r²SCAN+rVV10 run on bare (110) surface of rutile TiO2, etch step *OH + *OH → *O + H2O(g) (H2O forming from OH and a neighbouring OH; once the site has reacted with 2 HCl), 1.15 nm² cell (remark: not checked against measurements; other bonds change too; sensitive to the slab's thickness; the initial surface may have a lower form) finished: ΔE_rxn (separated products, best site found) = 1.58 eV
rev-vdW-DF2 run on the reaction Al(hfac)Cl2* → Al(hfac)Cl* + Cl* on Al/Cu-terminated η2-CuAl(001) (axes b < c < a), hfac: hexafluoroacetylacetonate (remark: this method puts whole depositions too far uphill) finished: ΔE_rxn (species adsorbed separately) = -0.27 eV
rev-vdW-DF2 run on the reaction Hf(HN(CH3)2)(N(CH3)2)(NH2)(Cp)* → Hf(N(CH3)2)(NH2)(Cp)* + HN(CH3)2* on Hf/N-terminated HfN(100) (remark: this method puts whole depositions too far uphill) finished: ΔE_rxn (species adsorbed separately) = -0.80 eV
HSE06-D3(BJ)//r²SCAN+rVV10 with a CCSD(T) cluster correction run on slab of Si(111) whose top-layer atoms are each capped with one H, etch step (*Si)GeF3 → *SiF + GeF2(g) (GeF2 leaving), 1.15 nm² cell (remark: r2SCAN+rVV10 missed its lab check on desorption) finished: reaction energy ΔE with the products at infinite separation = 0.40 eV
RPBE//rev-vdW-DF2 run on elementary step CCHCHC* + * → CHCHC* + C* on Rh(100) (remark: not checked against measurements) finished: ΔE_rxn (species adsorbed separately) = 0.13 eV
optB88-vdW//rev-vdW-DF2 run on HCOOH* → CHOH* + O* on acac-precovered Ru(10-15) (1.8 acac/nm²), 1.69 nm² cell, acac: acetylacetonate (remark: not checked against measurements) finished: ΔE_rxn (species adsorbed separately) = -0.62 eV
r²SCAN+rVV10 run on amorphous Si3N4 with NH2 and NH surface densities of 4.3 and 4.3 nm⁻², etch step (*N)2(*NH)Si(NH2) + HF(g) + H2O(g) → (*N)2(*NH)SiF + H2O(g) + NH3(g) (HF replacing NH2, with H2O as the proton's relay), at the Si that starts bonded to N at 1.71, N at 1.71, N at 1.81 and N at 1.85 Å, whose 1.71 Å bond breaks, 1.16 nm² cell (remark: not checked against measurements; its edge-sharing tetrahedra may be unusually reactive; one patch of a glass that a learned potential made; one site of one small amorphous model; the surface is metastable, as it has a lower form) finished: reaction energy from separated reactants to separated products = -1.01 eV, adsorbed product complex energy with respect to the isolated reactants = -2.03 eV, ΔE for desorbing both volatile reaction products = 1.03 eV
optB88-vdW//rev-vdW-DF2 run on CH3C(CH3)O* + O* → CH3C(CH2)O* + OH* on W(110) (remark: not checked against measurements) finished: ΔE_rxn (species adsorbed separately) = 0.67 eV